When an O atom (bonded to 2 Ga and 1 Zn; 2.49 Å from the defect) at interstitial H (charge -1; as H on metal; nearest metals Zn at 1.6 Å, Ga at 2.1 Å, Ga at 2.4 Å, Zn at 3.0 Å and Zn at 3.1 Å) in amorphous ternary oxide containing gallium and zinc in a mole ratio of 1 to 1 is calculated with r²SCAN (remark: not checked against measurements; a learned potential made the glass; usually not the lowest form at this charge; without the cell's charged background, about 0.2 eV higher per unit of positive charge; with the core hole its sign may differ), the initial-state contribution to the O 1s binding energy shift from the average over O atoms in the defect-free film is 0.00 eV and the initial-state O 1s core-level shift (CLS) from the same atom's binding energy in the pristine structure is -0.11 eV.
When an O atom (bonded to 1 In, 1 Ga and 1 Zn; 2.83 Å from the defect) at interstitial H (charge -1; as H on metal; nearest metals In at 1.8 Å, Ga at 1.9 Å, Zn at 2.5 Å, Zn at 3.2 Å and In at 3.3 Å) in amorphous In-Ga-Zn oxide (In:Ga:Zn = 2:1:3) is calculated with r²SCAN (remark: not checked against measurements; a learned potential made the glass; usually not the lowest form at this charge; includes a lasting rearrangement of the glass; without the cell's charged background, about 0.2 eV higher per unit of positive charge; with the core hole its sign may differ), the initial-state contribution to the O 1s binding energy shift from the average over O atoms in the defect-free film is -0.28 eV and the initial-state O 1s core-level shift (CLS) from the same atom's binding energy in the pristine structure is 0.06 eV.
When an O atom (bonded to 1 In and 2 Ga; 3.29 Å from the defect) at an O vacancy holding one H (charge -1; as H on metal; the missing O was bonded to 2 Ga and 1 Zn; nearest metals Ga at 1.5 Å, Ga at 1.5 Å, Zn at 2.1 Å, Zn at 3.5 Å and Zn at 3.6 Å) in amorphous indium gallium zinc oxide with an atomic ratio of In:Ga:Zn = 1:4:1 is calculated with r²SCAN (remark: not checked against measurements; a learned potential made the glass; metals trap two of the electrons, and in HSE06 such forms are almost never as stable as charge +1; without the cell's charged background, about 0.2 eV higher per unit of positive charge; with the core hole its sign may differ), the initial-state contribution to the O 1s binding energy shift from the average over O atoms in the defect-free film is -0.03 eV and the initial-state O 1s core-level shift (CLS) from the same atom's binding energy in the pristine structure is -0.13 eV.
We ran r²SCAN on an O atom (bonded to 1 Ga and 2 Zn; 3.46 Å from the defect) at an O vacancy holding two H (charge 0; as two H on metals; the missing O was bonded to 4 Zn; nearest metals Zn at 1.8 Å, Zn at 2.1 Å, Zn at 2.4 Å, Zn at 2.8 Å and Ga at 3.4 Å) in amorphous indium gallium zinc oxide with an atomic ratio of In:Ga:Zn = 1:3:6 (remark: not checked against measurements; a learned potential made the glass; with the core hole its sign may differ) and found that its initial-state contribution to the O 1s binding energy shift from the average over O atoms in the defect-free film is 0.20 eV and its initial-state O 1s core-level shift (CLS) from the same atom's binding energy in the pristine structure is 0.05 eV.
When an O atom (bonded to 4 In; 3.37 Å from the defect) at an O vacancy holding one H (charge +1; as H on metal; the missing O was bonded to 4 In; nearest metals In at 2.0 Å, In at 2.4 Å, In at 2.5 Å, In at 2.6 Å and In at 3.4 Å) in amorphous In2O3 is calculated with r²SCAN (remark: not checked against measurements; a learned potential made the glass; without the cell's charged background, about 0.2 eV higher per unit of positive charge; with the core hole its sign may differ), the initial-state contribution to the O 1s binding energy shift from the average over O atoms in the defect-free film is 0.23 eV and the initial-state O 1s core-level shift (CLS) from the same atom's binding energy in the pristine structure is 0.10 eV.
We ran r²SCAN on an O atom (bonded to 2 In and 2 Zn; 3.86 Å from the defect) at interstitial H (charge +1; as a hydroxyl; nearest metals Zn at 2.4 Å, In at 2.6 Å, In at 2.8 Å, In at 2.9 Å and In at 3.0 Å) in amorphous ternary oxide containing indium and zinc in a mole ratio of 2 to 1 (remark: not checked against measurements; a learned potential made the glass; the structure isn't a minimum in HSE06; without the cell's charged background, about 0.2 eV higher per unit of positive charge; with the core hole its sign may differ) and found that its initial-state contribution to the O 1s binding energy shift from the average over O atoms in the defect-free film is -0.12 eV and its initial-state O 1s core-level shift (CLS) from the same atom's binding energy in the pristine structure is 0.02 eV.
We ran r²SCAN on an O atom (bonded to 2 Ga and 2 Zn; 2.74 Å from the defect) at an O vacancy holding one H (charge +1; as H on metal; the missing O was bonded to 2 Ga and 1 Zn; nearest metals Ga at 1.6 Å, Zn at 2.6 Å, Ga at 2.7 Å, Ga at 2.9 Å and Ga at 3.1 Å) in amorphous indium gallium zinc oxide with an atomic ratio of In:Ga:Zn = 1:2:1 (remark: not checked against measurements; a learned potential made the glass; without the cell's charged background, about 0.2 eV higher per unit of positive charge; with the core hole its sign may differ) and found that its initial-state contribution to the O 1s binding energy shift from the average over O atoms in the defect-free film is 0.42 eV and its initial-state O 1s core-level shift (CLS) from the same atom's binding energy in the pristine structure is 0.09 eV.
When an O atom (bonded to 1 In, 2 Ga and 1 Zn; to 2 Ga and 1 Zn without the defect; 3.09 Å from the defect) at interstitial H (charge +1; as a hydroxyl; nearest metals Ga at 2.4 Å, Ga at 2.6 Å, Ga at 2.8 Å, In at 3.1 Å and Zn at 3.1 Å) in amorphous indium gallium zinc oxide with an atomic ratio of In:Ga:Zn = 2:1:1 is calculated with r²SCAN (remark: not checked against measurements; a learned potential made the glass; without the cell's charged background, about 0.2 eV higher per unit of positive charge; with the core hole its sign may differ), the initial-state contribution to the O 1s binding energy shift from the average over O atoms in the defect-free film is 0.93 eV and the initial-state O 1s core-level shift (CLS) from the same atom's binding energy in the pristine structure is 0.17 eV.
When an O atom (bonded to 3 In and 1 Zn; 3.71 Å from the defect) at an O vacancy (charge 0; the missing O was bonded to 3 In; nearest metals In at 1.8 Å, In at 1.9 Å, In at 2.2 Å, Zn at 3.4 Å and Zn at 3.5 Å) in amorphous ternary oxide containing indium and zinc in a mole ratio of 5 to 1 is calculated with r²SCAN (remark: not checked against measurements; a learned potential made the glass; it may ionize in a larger cell; includes a lasting rearrangement of the glass; with the core hole its sign may differ), the initial-state contribution to the O 1s binding energy shift from the average over O atoms in the defect-free film is -0.14 eV and the initial-state O 1s core-level shift (CLS) from the same atom's binding energy in the pristine structure is -0.19 eV.
We ran r²SCAN on an O atom (bonded to 1 In, 1 Ga and 1 Zn; 3.73 Å from the defect) at an O vacancy holding one H (charge -1; as H on metal; the missing O was bonded to 2 In and 2 Zn; nearest metals In at 2.0 Å, Zn at 2.0 Å, In at 2.1 Å, Zn at 2.3 Å and Ga at 3.4 Å) in amorphous indium gallium zinc oxide with an atomic ratio of In:Ga:Zn = 2:1:2 (remark: not checked against measurements; a learned potential made the glass; it may ionize in a larger cell; metals trap two of the electrons, and in HSE06 such forms are almost never as stable as charge +1; without the cell's charged background, about 0.2 eV higher per unit of positive charge; with the core hole its sign may differ) and found that its initial-state contribution to the O 1s binding energy shift from the average over O atoms in the defect-free film is -0.14 eV and its initial-state O 1s core-level shift (CLS) from the same atom's binding energy in the pristine structure is -0.03 eV.
We ran r²SCAN on an O atom (bonded to 2 In and 2 Ga; 3.82 Å from the defect) at an O vacancy holding one H (charge -1; as H on metal; the missing O was bonded to 3 In and 1 Ga; nearest metals Ga at 1.8 Å, In at 2.2 Å, In at 2.4 Å, In at 2.7 Å and Ga at 2.8 Å) in amorphous ternary oxide containing indium and gallium in a mole ratio of 1 to 2 (remark: not checked against measurements; a learned potential made the glass; metals trap two of the electrons, and in HSE06 such forms are almost never as stable as charge +1; includes a lasting rearrangement of the glass; without the cell's charged background, about 0.2 eV higher per unit of positive charge; with the core hole its sign may differ) and found that its initial-state contribution to the O 1s binding energy shift from the average over O atoms in the defect-free film is 0.55 eV and its initial-state O 1s core-level shift (CLS) from the same atom's binding energy in the pristine structure is 0.08 eV.
We ran r²SCAN on an O atom (of a hydroxyl; neighbours Ga at 1.88 Å (which has 5 O), Ga at 1.95 Å (4 O); H at 0.993 Å; 0.99 Å from the defect) at an O vacancy with two H 4.0 and 5.8 Å away (charge +2; as one H on metal and a hydroxyl; the missing O was bonded to 3 Ga; the metals nearest to the vacant site are Ga at 2.1 Å, Ga at 2.2 Å, Ga at 2.6 Å, Ga at 2.8 Å and Ga at 3.0 Å) in amorphous In-Ga oxide (In:Ga = 1:5) (remark: not checked against measurements; a learned potential made the glass; includes a lasting rearrangement of the glass; without the cell's charged background, about 0.2 eV higher per unit of positive charge; with the core hole its sign may differ) and found that its initial-state contribution to the O 1s binding energy shift from the average over O atoms in the defect-free film is 0.44 eV and its initial-state O 1s core-level shift (CLS) from the same atom's binding energy in the pristine structure is -0.28 eV.